Computed values

Compound, Symmetry, Method, Long-wavelength refractive index, Electronic contribution to the dielectric constant, Optical constant n at 589 nm, Long-wavelength birefringence, 589 nm birefringence, Abbe value
monoclinic zinc indium titanium fluoride ZnInTiF6, C2/c, r2SCAN+U shifted to the HSE06 gap, 1.60, 2.57, 1.63, 0.012, 0.014, 30